First-principles data

compound	space group	system	theory	result	observed
orthorhombic ordered Ga0.25Al0.75N	Pmn21, orthorhombic	p-type carriers	HSE06 + SOC	S at carrier concentration 1e+18 cm⁻³ and T = 300 K 542 μV K⁻¹; S at carrier concentration 1e+19 cm⁻³ and T = 300 K 346 μV K⁻¹; S at carrier concentration 1e+20 cm⁻³ and T = 300 K 168 μV K⁻¹; S at carrier concentration 1e+21 cm⁻³ and T = 300 K 88 μV K⁻¹	-
hexagonal Dy2O3	-	p-type carriers	r2SCAN + SOC	(S²σ/τ)_max at T = 300 K subject to abs(S) ≥ 100 μV/K 13 ×10¹⁰ W/(m K² s)	-
Cs2CoSiO4	Cmc21	-	r2SCAN+U	highest phonon frequency ω_max 974 cm^-1; zone-center wavenumber ν_LO of the highest longitudinal mode 972 cm^-1; phonon band center 331 cm^-1; Debye characteristic temperature from the first moment of the phonon spectrum 635 K; widest gap in the phonon density of states 255 cm^-1; phonon zero-point energy E_ZP 61.5 meV atom⁻¹	-
hilgardite-1A (Ca2B5O9Cl·H2O)	P1	-	DFT-r2SCAN	energy above the convex hull 0.0 meV atom⁻¹; cohesive energy 6.05 eV per atom; crystallographic density D_x 2.68 g/cm3	density = 2.71 g/cm³ (hilgardite, triclinic, single crystal)